First-principles data

Calculations on TiGe2O6 [C2] (+0.75% biaxial strain in the (001) plane) with WC yield an energy relative to the unstrained cell of 0.226 meV/atom and a mean in-plane stress, positive in tension of 0.346 GPa.